Compound; Space group; Functional; Remark; Energy relative to the composition-weighted average of KCl and KF in their Fm-3m forms [meV/atom]
K4ClF3; Pm-3m; LAK; doubtful: it includes the strain energy of another functional's geometry; 120.4